First-principles data

compound  case  method  nearest-neighbour C_ads–Ni_surf distance [Å]  maximum C-C bond length within the adsorbate [Å]  max. Ni-C bond length (adsorbate) [Å]
Ni(EtCp)2 adsorbed on Al/Ni-terminated NiAl(110) precovered with 1.8 CH3CH(CH2)CH3 per nm²  surface cell area 1.64 nm²  rev-vdW-DF2  2.13  1.53  2.18